Simulation summary

According to derived from the filling of voids (a learned potential's choice of filling), Nb7O8 (space group #65) (element: Li) has a theoretical specific capacity for lithium insertion of 68 mAh/g. According to DFT (r2SCAN), Nb2N3 (space group #14) (treated as non-magnetic) has a mean atomic volume of 10.0 Å³/atom. At the DFT (r2SCAN) level, Co4GaGe3 (space group #146) shows a ΔHf of -0.09 eV atom⁻¹. According to r²SCAN+rVV10, Mg2Ti2Se5 (space group #15) has a mean atomic volume of 21.1 Å³/atom. According to hybrid DFT (HSE06), Fe2TeI3 (space group P3m1) has a computed smallest direct gap of 1.50 eV, a mass density of 4.59 g/cc and a ΔE vs. competing phases of 129 meV/atom. At the diffusion Monte Carlo on cohesion (with LDA's fixed nodes, against r²SCAN) level, AlSbO4 (space group #65) shows a cohesive energy correction ΔE_coh from diffusion quantum Monte Carlo of 0.07 eV atom⁻¹. At the r²SCAN+rVV10 level, Ga3CrTe6 (space group P-1) shows a mean atomic volume of 30.6 Å³/atom. At the r²SCAN+rVV10 level, a (101)-oriented CaHgSn surface (space group #62) shows a workfunction of 3.61 eV. According to r²SCAN+U, NiPd2O3 (space group #62) has a mass density of 7.54 g/cc and a ΔE vs. competing phases of 35 meV/atom. According to r²SCAN+rVV10, Rb2HgP (space group P63/mmc) has a computed band gap of 1.21 eV. According to DFT (r2SCAN), ScIn4N5 (space group #156) has a mean atomic volume of 15.3 Å³/atom. At the r²SCAN+U level, Cu3CdO4 (space group #223) shows a shear elastic modulus of 52 GPa and a Young's modulus (Y) of 143 GPa.